O3-NaRhO2 [R-3m], n-type carriers
functional: HSE06 + spin-orbit coupling
S at carrier concentration 1e+18 cm⁻³ and T = 900 K: -781 μV K⁻¹
S at carrier concentration 1e+19 cm⁻³ and T = 900 K: -583 μV K⁻¹
S at carrier concentration 1e+20 cm⁻³ and T = 900 K: -386 μV K⁻¹
S at carrier concentration 1e+21 cm⁻³ and T = 900 K: -197 μV K⁻¹

orthorhombic H6 Ir1 Li3 [Pnma], p-type carriers
functional: r2SCAN + spin-orbit coupling
remark: The holes are so heavy that they may hop rather than move in bands, which the calculation assumes
S at carrier concentration 1e+18 cm⁻³ and T = 900 K: 877 μV K⁻¹
S at carrier concentration 1e+19 cm⁻³ and T = 900 K: 679 μV K⁻¹
S at carrier concentration 1e+20 cm⁻³ and T = 900 K: 480 μV K⁻¹
S at carrier concentration 1e+21 cm⁻³ and T = 900 K: 280 μV K⁻¹

monoclinic Fe1 Ge1 S1 [P21/c], p-type carriers
functional: r2SCAN + spin-orbit coupling
remark: The undoped crystal's own electrons and holes change the coefficient by 10 μV/K or more up to 10¹⁹ per cm³ at 600 K and up to 10²⁰ at 900 K, and the second set's often at heavier doping and lower temperature too. Those values, of which some even have their sign reversed, hang on the gap, and on giving electrons and holes the same relaxation time. r2SCAN usually makes a gap too narrow
S at carrier concentration 1e+18 cm⁻³ and T = 900 K: -149 μV K⁻¹
S at carrier concentration 1e+19 cm⁻³ and T = 900 K: -123 μV K⁻¹
S at carrier concentration 1e+20 cm⁻³ and T = 900 K: 141 μV K⁻¹
S at carrier concentration 1e+21 cm⁻³ and T = 900 K: 262 μV K⁻¹

bradleyite (Na3Mg(CO3)(PO4)), p-type carriers
functional: r2SCAN + spin-orbit coupling
remark: The holes are so heavy that they may hop rather than move in bands, which the calculation assumes
S at carrier concentration 1e+18 cm⁻³ and T = 900 K: 864 μV K⁻¹
S at carrier concentration 1e+19 cm⁻³ and T = 900 K: 666 μV K⁻¹
S at carrier concentration 1e+20 cm⁻³ and T = 900 K: 468 μV K⁻¹
S at carrier concentration 1e+21 cm⁻³ and T = 900 K: 269 μV K⁻¹